DFT results

tetragonal Ba5OSb2Se (P4/mmm) / PBEsol / shear modulus (Hill average): 21.42 GPa / Young's modulus (Hill average): 54.06 GPa / elastic constant C11: 73.19 GPa / elastic constant C12: 20.20 GPa / elastic constant C13: 20.67 GPa
monoclinic AgAlO8Se2 (C2/m), at a pressure of 6 GPa / PBEsol / volume: 11.7 Å³ per atom
orthorhombic Ag7Mg (Fmmm) / r²SCAN / bulk modulus: 95 GPa
tetragonal BiNaS2 (P4/mmm) / PBEsol / energy relative to the I41/amd order: 73.09 meV/atom
tetragonal Ge2O6Sn3Zn (P4mm) / GW (G0W0@r2SCAN) / calculated smallest direct gap: 1.818 eV
orthorhombic CuGaMg2Se4 (Ama2) / HSE06 / calculated band gap: 1.24 eV
orthorhombic ordered Hf0.5Ti0.5O2 (P2_12_12_1) / HSE06 / volume: 11.8 Å³ per atom
orthorhombic GeOZr3 (Cmcm) / LDA / calculated band gap: 0.00 eV